First-principles data

Formula, Symmetry, System, Functional, Computed E_gap [eV]
TiVO4, "I4_1md, #109", "(110) surface, 11.4 Å film", HSE, 1.3